Within SCAN, TiIrRhPt (Pmmm) (-3% uniaxial strain along [100]) is found to have an average DOS within approximately ±0.2 eV of the Fermi level of 0.363 states/eV per atom and an average Fermi velocity of 6.134 10⁵ m/s. Within WC, AgCuSn (Imm2) is found to have an average DOS within approximately ±0.2 eV of the Fermi level of 0.303 states/eV per atom, an average Fermi velocity of 10.21 10⁵ m/s, a free-carrier plasma energy averaged over all directions of 7.799 eV and an orientation-averaged ρλ product of 9.824 10⁻¹⁶ Ω m².